At the GGA-PBEsol level, K4InI3Br2 in C2/m, No. 12 ([010] axis strained uniaxially by +2%) shows a lowest zone-centre optic mode frequency (negative when imaginary) of 16.78 cm⁻¹, an orientationally averaged electronic relative permittivity εr,∞ of 3.487 and a n_avg (long-wavelength limit, mean over directions) of 1.867. According to r²SCAN, InAl5Sb6 in P3m1, No. 156 (using the InGa5Sb6 cell parameters) has a lowest zone-centre optic mode frequency (negative when imaginary) of 28.75 cm⁻¹. According to r²SCAN, Ta3Nb4 in I4/mmm (-1.5% biaxial strain in the (110) plane) has a lowest zone-centre optic mode frequency (negative when imaginary) of 33.79 cm⁻¹. According to PET-OMat-S (machine-learned potential), La2Ni2Sn in Immm, No. 71 has a lowest zone-centre optic mode frequency (negative when imaginary) of 86.11 cm⁻¹. According to GGA-PBEsol, VNO in I41md, No. 109 has a lowest zone-centre optic mode frequency (negative when imaginary) of -253.8 cm⁻¹. According to PET-MAD-S 1.6 (machine-learned potential), KYPo2 in P63/mmc, No. 194 has a lowest zone-centre optic mode frequency (negative when imaginary) of 24.22 cm⁻¹. According to GGA-PBEsol, Ga3AlAs3Sb in R3m, No. 160 (applied [0001]–[1-100] shear of +2.4%) has a lowest zone-centre optic mode frequency (negative when imaginary) of 40.09 cm⁻¹. According to MACE-MPA-0 (machine-learned potential), Ca2AlAsO6 in Fm-3m, No. 225 has a lowest zone-centre optic mode frequency (negative when imaginary) of -182.0 cm⁻¹. At the GGA-PBEsol level, zinc zirconate in Pnma, No. 62 shows a lowest zone-centre optic mode frequency (negative when imaginary) of -51.97 cm⁻¹, an orientationally averaged electronic relative permittivity εr,∞ of 5.354 and a n_avg (long-wavelength limit, mean over directions) of 2.314. At the r²SCAN level, In4Al2PAs5 in P3m1, No. 156 shows a lowest zone-centre optic mode frequency (negative when imaginary) of 32.01 cm⁻¹. According to SevenNet-0+D3(BJ) (machine-learned potential), trifluorosilane in Cmc21, No. 36 has a lowest zone-centre optic mode frequency (negative when imaginary) of 26.33 cm⁻¹. According to GGA-PBEsol, Al4PAsSb2 in Pmm2, No. 25 has a lowest zone-centre optic mode frequency (negative when imaginary) of 54.32 cm⁻¹. According to r²SCAN, Al5P3BiSb in R3m, No. 160 (applied [1-100]–[0001] shear of +3.6%) has a lowest zone-centre optic mode frequency (negative when imaginary) of 35.18 cm⁻¹. According to HSE, Zr2Ir2BiSb in P-4m2, No. 115 has a lowest zone-centre optic mode frequency (negative when imaginary) of 97.66 cm⁻¹. According to r²SCAN, MgNiO2 in I41/amd, No. 141 ((001)-plane biaxial strain: +1%) (remark: not the ground state) has a lowest zone-centre optic mode frequency (negative when imaginary) of 194.9 cm⁻¹. According to GGA-PBEsol, Cr4PdGaS8 in F-43m, No. 216 has a lowest zone-centre optic mode frequency (negative when imaginary) of 96.72 cm⁻¹.